1. the reaction SiCl3CH2CHCH2* → SiCl2CH2CHCH2* + Cl* on Ni/Si-terminated NiSi(010) (axes b < a < c): harmonic transition-state theory on r2SCAN+rVV10//rev-vdW-DF2 (remark: the same calculation in rev-vdW-DF2 missed its lab check on barriers; the saddle is mainly another motion than the bond's breaking) log10 of the forward rate constant in s⁻¹ (200 °C) 6.9, log10 of the forward rate constant in s⁻¹ (300 °C) 7.9, log10 of the forward rate constant in s⁻¹ (400 °C) 8.5, log10 of the backward rate constant in s⁻¹ (300 °C, per site at unit coverages) -3.2, log10 of the reaction probability per collision from the gas (300 °C) 0.0
2. reaction of adsorbed Al(CH3CH(CH2)CH3) with adsorbed H to form adsorbed Al and adsorbed CH3CH(CH3)CH3 on the Al/Ru-terminated RuAl(110) surface: harmonic transition-state theory on rev-vdW-DF2 (remark: this method missed its lab check on barriers) log10 of the forward rate constant in s⁻¹ (200 °C, per site at unit coverages) -4.6, log10 of the forward rate constant in s⁻¹ (300 °C, per site at unit coverages) -1.5, log10 of the forward rate constant in s⁻¹ (400 °C, per site at unit coverages) 0.7, log10 of the backward rate constant in s⁻¹ (300 °C, per site at unit coverages) 1.1
3. amorphous SiO2 of ordinary density, built by bond switching, reaction Si-O + HBr → Si-Br + H-O of one molecule with one Si-O bond, at one 1.64 Å bond picked for a low transition state, with the attacked Si bonded to 4 O, and the leaving O to 2 Si at an angle of 113° to the bond: rev-vdW-DF2 on r2SCAN+rVV10 geometries (remark: barely checked against measurements; the glass is a bond-switching model; probably about 0.2 eV too low, to judge by coupled cluster on molecules; the highest of 2 saddles) transition-state energy (relative to the free gas and the empty glass) 0.62 eV, activation barrier (from the molecule's lowest state beside the bond) 0.80 eV
4. gaseous Sb(tBu)Cl2, name: (tert-butyl)dichloroantimony: binary-encounter-Bethe (BEB) theory on Hartree-Fock orbitals with an ωB97M-V threshold (remark: this method missed its lab check) peak total electron-impact ionization cross section 20.5 Å²
5. bilayer of GaSe-type Ga2SSe (S-Ga-Ga-Se from the bottom) on GaS sliding from AbbA BaaB to AbbA CbbC stacking, stacking notation starts at the bottom, capitals mark anions, common in-plane lattice imposed on the layers: r2SCAN+rVV10 (remark: not checked against measurements) lattice constant 3.618 Å, biaxial strain of the GaS layer 1.18 %, biaxial strain of the GaSe-type Ga2SSe (S-Ga-Ga-Se from the bottom) layer -1.25 %, magnitude of the electrostatic potential step across a lone GaSe-type Ga2SSe layer on this lattice 0.214 V, change in the electrostatic potential step (vacuum above minus below) 0.7 mV, switchable 2D polarization (half the magnitude of the change in the vertical dipole per area) 0.003 pC/m
6. W(110)/a-SiO2/W(110) stack with 1.8 extra O atoms per nm², O atom (bonded to 2 Si at 1.62 to 1.65 Å with an angle of 141°; 1.9 Å from the defect's centre; 3.3 Å into the amorphous SiO2 from the electrode's outer plane) at an O vacancy (1.7 Å into the amorphous SiO2 from the electrode's outer plane) in a stack: PBEsol ΔSCF on r2SCAN geometries (remark: atoms' shifts narrowly missed their lab check; one small model of the interface; the stack has a lower, rebuilt form) core-level O 1s binding-energy shift (relative to the same atom without the defect) -0.69 eV, initial-state part of the O 1s shift (relative to the same atom without the defect) -0.17 eV, final-state (screening) part of the O 1s shift (relative to the same atom without the defect) -0.52 eV
7. zinc blende BN, Si-Si pair (Si_B–Si_B), charge +1, spin 1/2, about C2v symmetry, nucleus: N with 4 B at 1.53 to 1.57 Å, 3.92 Å from the atom with the most spin, mean of 2 alike: DD-PBE0 on HSE06 geometries isotropic ¹⁴N hyperfine coupling a 6.89 MHz, axial ¹⁴N hyperfine coupling b (A∥ = a + 2b) 0.30 MHz, quadrupole coupling eQVzz/h of ¹⁴N -0.27 MHz, net spin on the atom (in its Voronoi cell) 0.006 electrons
8. amorphous oxide of Ga and Zn in the atomic ratio 5:1, O atom (neighbours Ga at 1.84 Å (which has 4 O), Ga at 1.88 Å (5 O), Ga at 1.94 Å (4 O)), non-defective cell, melt-quench realization 1, spectrum broadened by 1 eV, photon energies calibrated using the experimental ZnO peak: r2SCAN with a full core hole (remark: not checked against measurements; a learned potential made the glass) peak cross-section of the O K-edge absorption (1st of 3 peaks) 1.32 Mb, peak cross-section of the O K-edge absorption (2nd of 3 peaks) 0.95 Mb, peak cross-section of the O K-edge absorption (3rd of 3 peaks) 0.93 Mb
9. Si3N4/Al0.25Ga0.75N (polar faces), N atom (bonded to 2 Si at 1.68 to 1.71 Å and 1 Ga at 1.91 Å; 2.7 Å from the defect's centre; 1.1 Å into the amorphous Si3N4 from the interface at the metal face (0001) of Al0.25Ga0.75N) at an N dangling bond (backed by two Si and one Al) (charge -1; 1.1 Å into the amorphous Si3N4 from the interface at the metal face (0001) of Al0.25Ga0.75N) in a stack: PBEsol ΔSCF on HSE06 geometries (remark: atoms' shifts narrowly missed their lab check; one small model of the interface; includes this model's interface dipole) core-level N 1s binding-energy shift (relative to the mean line inside the Al0.25Ga0.75N without the defect) -1.10 eV, initial-state part of the N 1s shift (relative to the mean line inside the Al0.25Ga0.75N without the defect) -1.57 eV, final-state (screening) part of the N 1s shift (relative to the mean line inside the Al0.25Ga0.75N without the defect) 0.47 eV
10. amorphous oxide of In and Ga in the atomic ratio 1:5, Ga atom (bonded to 4 O; to 5 O without the defect; 2.22 Å from the defect) at an O vacancy (charge +2; the missing O was bonded to 2 In and 2 Ga; nearest metals Ga at 1.7 Å, Ga at 2.2 Å, In at 2.5 Å, In at 2.9 Å and Ga at 3.1 Å): HSE06 on r2SCAN geometries (remark: such values missed their lab check; a learned potential made the glass; includes a lasting rearrangement of the glass) quadrupole coupling C_Q of ⁷¹Ga 17.2 MHz
11. platinum interstitial in amorphous TiSi, relaxed from the largest voids, site-averaged: DFT-r2SCAN (remark: a learned potential made the glass) Bader charge of Pt (at rest) -1.99 e, Bader volume of Pt (at rest) 22.2 Å³, magnetic moment of Pt (at rest) 0 μB, distance from Pt to its nearest atom (at rest) 2.35 Å
12. reaction Al(C2H5)(Cp)* → Al(C2H5)* + (Cp)* on Al/Cu-terminated θ-CuAl2(101): rev-vdW-DF2 (remark: this method missed its lab check) activation barrier from the adsorbed reactant 0.19 eV
13. 4H-SiC (P63mc), Cl-C pair (Cl_C–C_Si), at the hexagonal C site and the quasi-cubic Si site, total magnetic moment 1 μB (charge +2) and 0 μB (charge +1), metastable state of charge +2: DFT-HSE06 mass-weighted displacement ΔQ between the charge states (+2/+1) 1.10 amu^½ Å, largest displacement of an atom between the charge states (+2/+1) 0.21 Å
14. ZnSe, substitutional F on the Se site, q = +1, with off-site relaxation of the fluorine atom: PBEsol (partly with r2SCAN force constants) + T-matrix (remark: not checked against measurements; the defect's scattering is probably a little low; a charged defect's resonance can depend on the cell's size; rough, as a distortion around the defect is nearly unstable) lowest resonant phonon-scattering frequency (sharp or broad, from the scattering phase shifts) 3.1 THz
15. m-ZrO2, Ta-Hf pair (Ta_Zr–Hf_Zr), charge 0, spin 1/2, about C1 symmetry, nucleus: O with 1 Ta at 2.01 Å and 2 Zr at 2.10 to 2.16 Å, 2.01 Å from the atom with the most spin: r2SCAN on HSE06 geometries (remark: in a test radical the isotropic part was over 25% off the all-electron value) isotropic ¹⁷O hyperfine coupling a 1.26 MHz, axial ¹⁷O hyperfine coupling b (A∥ = a + 2b) -2.21 MHz
16. Al3Ru2 (I4/mmm), freestanding nanowire (growth direction [110], diameter 0.63 nm), modeled as a periodic Al6Ru4 cell of 10 atoms: RPBE on rescaled r2SCAN geometries (remark: not checked against measurements) excess energy over the bulk crystal (0 K) 1.183 eV/atom, excess energy per nominal surface area (0 K) 2.15 J/m²
17. SiBrCl on (010)-oriented ScSi with a mixed Sc/Si terminating layer (crystal axes chosen so that c < a < b): RPBE//rev-vdW-DF2 (remark: the same calculation in rev-vdW-DF2 missed its lab check; some starts fell apart, so it may be short-lived) formation energy (against HCl(g), SiH4(g), HBr(g) and H2(g)) -2.57 eV
18. a-InGaZnO (In:Ga:Zn = 1:3:6) with one O atom replaced by Cl, at the oxygen site bound to gallium at 1.82 and 1.83 Å and to zinc at 1.98 Å before defect formation: DD-PBE0 (remark: a learned potential made the glass; not checked against measurements; one site in one model; includes a lasting rearrangement of the glass) reaction energy of filling the O vacancy (negative if favourable) (from ½Cl2, charge 0 when empty and +1 when filled, Fermi level at the conduction band minimum) -0.39 eV
19. InP(110) clean surface, reaction Te (adatom) + P (top layer) → Te (top layer) + P (adatom) (an adatom's exchange into the top layer), surface cell area 1.47 nm²: rev-vdW-DF2//r2SCAN+rVV10 (remark: not checked against measurements) reaction energy 0.21 eV
20. (0001) face of beta-Si3N4 carrying 6.0 NH2 sites and 6.0 NH sites per nm², band of the Si-N stretch of NH2 bonded to Hf and Si (the lower in wavenumber of 2 such; 2 modes per cell) at the reacting site before the step N-HfCl2(NH2)* + NH3 → N-HfCl(NH2)2* + HCl (earlier: HfCl4 binds at N-H and loses Cl as HCl, then NH3 replaces the grafted group's Cl with NH2, releasing HCl), 1.5 nm² supercell: DFT-PBEsol (remark: not checked against measurements; less sure, as it couples to atoms that were held; rough, from few k-points) infrared intensity (per cell, summed over both in-plane directions) 270 km/mol
21. (111) face of bare gold, ordered monolayer of the sulfonic acid C18H38O3S (R-SO3H → RSO3* + ½ H2, R = octadecyl): BEEF-vdW on rev-vdW-DF2 geometries (remark: not checked against measurements; without the herringbone reconstruction; a small difference, which magnifies errors) reaction energy per added molecule (on going from 3.43 to 3.92 per nm², negative if favourable) 0.4 eV, reaction energy per added molecule (on going from 3.92 to 4.58 per nm², negative if favourable) -1.3 eV
22. HfSiO4 (I41/amd), H-Ti pair (H_i–Ti_Hf), defect charge 0, C1 point symmetry: PBEsol at r2SCAN's lattice bond length H-O (at the defect) 1.006 Å, distance H···O (to the nearest acceptor that the defect's H faces) 1.975 Å
23. monolayer CuGaP2Se6 with a CuInP2S6-type structure, coherent switching, fixed cell: DFT-r2SCAN (remark: not checked against measurements) switching barrier 143.71 meV per 10-atom cell
24. (110) face of bare tantalum, ordered monolayer of the phosphonic acid C12H11O3P (R-PO(OH)2 → RPO3H* + ½ H2, R = biphenyl-4-yl), coverage 5.21 molecules nm⁻², 2 per surface cell: rev-vdW-DF2 (remark: this kind of calculation missed its lab check; such tilts were far too large; a proton has passed between the heads, so the equation gives their average form) mean tilt of the tails from the surface normal 5.5 degrees